r2SCAN+rVV10 run on low-cristobalite SiO2 (101) facet terminated by single silanols at 4.9/nm², C atom (bonded to 3 H and Al) of intact adsorbed AlMeCl2, coverage 0.61 per nm² finished: r(C-H) = 1.09 Å, r(C-Al) = 1.93 Å, height above the topmost non-hydrogen atom of the adsorbate-free surface = 2.8 Å
rev-vdW-DF2//r2SCAN+rVV10 run on β-Si3N4(0001) with 6.0 × 10¹⁴ cm⁻² OH and 6.0 × 10¹⁴ cm⁻² NH, reaction O-H* + butanal → O-(butanal·H)*, 1.50 nm² cell (remark: r2SCAN+rVV10 missed its lab check on barriers; an unconfirmed saddle; the slab has a lower form) finished: ETS − EIS, with the adsorbed state as initial state (IS) = 0.71 eV, ETS relative to the separated reactants = 0.02 eV
PBEsol run on Ir(O) Σ11 (113)/[1-10] symmetric tilt grain boundary, fcc Ir host with O at the boundary, one solute atom per 0.86 nm² (remark: only its sign in r2SCAN was checked against measurements) finished: change in Griffith work of interfacial separation per solute atom (Rice-Wang, negative if embrittling), solute at the energetically preferred site on either fracture surface = -3.99 eV
harmonic transition-state theory on RPBE//rev-vdW-DF2 run on SiFI(a) → SiI(a) + F(a) on the (110) face of CsCl-prototype RuSi terminated by both Ru and Si finished: log10 of the forward rate constant in s⁻¹ at 200 °C = 5.2, log10 of the forward rate constant in s⁻¹ at 300 °C = 6.5, log10 of the forward rate constant in s⁻¹ at 400 °C = 7.4, log10 of the reverse rate constant in s⁻¹ at 300 °C, per site at unit coverages = 10.9
r2SCAN+rVV10//rev-vdW-DF2 run on the reaction Ru(CH2CHCHCH2)(CO)3* → Ru(CO)3* + CH2CHCHCH2* on Ru(0001) (remark: this method puts whole depositions too far uphill) finished: reaction energy for separately adsorbed reactants and products = -0.14 eV
r2SCAN+rVV10 run on dimerized Si(100)-(2×1) with one terminal Si-H bond per dimer atom, etch step (*Si)2(*SiH)SiH + HCl(g) → (*Si)2SiHCl + *SiH2 (HCl breaking the Si-Si dimer bond; doped with As; As in place of a subsurface Si, two bonds from the site), 1.18 nm² cell (remark: not checked against measurements; a state is metallic, and so sensitive to the k-mesh) finished: initial-state adsorption energy Ead (negative for binding) = -0.15 eV
scalar-relativistic LDA run on isolated neutral Ne–Nb diatomic system, lowest electronic state found, relative to the separate atoms (remark: not checked against measurements) finished: interatomic potential at 0.5 Å = 837.2 eV, interatomic potential at 0.6 Å = 467.4 eV, interatomic potential at 0.7 Å = 265.0 eV, interatomic potential at 0.8 Å = 157.7 eV, interatomic potential at 0.9 Å = 99.12 eV, interatomic potential at 1 Å = 64.44 eV
TASK run on H interstitial defect near the Al2O3–GaN(0001) interface, 3.7 Å into the amorphous Al2O3 from interface 1, the Ga face, (0001), of GaN against Al2O3, bonded to 1 O at charge +1, bonded to 2 Al at charge -1 (remark: one site in one model; its depth differs with its charge; the same calculation in HSE06 missed its lab check) finished: spacing of the (q/q−1) and (q+1/q) charge transition levels, U_eff = ε(q/q−1) − ε(q+1/q), at q = 0 = -4.09 eV
RPBE//rev-vdW-DF2 run on Mo(111) slab carrying adsorbed Mo(cyclo[CCHCHCHCHCH]) (remark: the same calculation in rev-vdW-DF2 missed its lab check) finished: formation energy w.r.t. Mo(s) + CH4(g) + H2(g) = 6.62 eV
PBE0-D3(BJ) run on gas-phase reaction Co(MeCp)(CO)2 + H2 → CoH(CO)2 + MeCpH (remark: not checked against measurements; the saddle lies below the separated products; the products need a change of spin; oxidative addition wasn't searched) finished: one-step activation enthalpy at 298 K relative to the separated reactants = 201.7 kJ mol⁻¹, single-step activation entropy from isolated reactants at T = 298 K, p = 1 bar = -117 J/(mol K)
RPBE on rescaled rev-vdW-DF2 geometries run on one antimony atom substituting for nickel in the uppermost plane of the nickel-terminated (100) face of delta-Ni2Si, axes b < a < c (remark: the same calculation in rev-vdW-DF2 missed its lab check on pure metals; the clean slab may be magnetic) finished: energy to replace one nickel atom with antimony, referred to gaseous SbH3 less 3/2 H2 and to ferromagnetic solid nickel = -1.36 eV
HSE06 run on fluorine substituting for oxygen in amorphous indium gallium zinc oxide (In:Ga:Zn = 2:2:1), at an O site originally bonded to Ga at 1.93 Å, In at 2.09 Å, Zn at 2.15 Å, In at 2.15 Å, Fermi level at the conduction band minimum, against ½F2 and ½O2 (remark: a learned potential made the glass; not checked against measurements; one site in one model; includes a lasting rearrangement of the glass) finished: E^f (q = -1) = 0.36 eV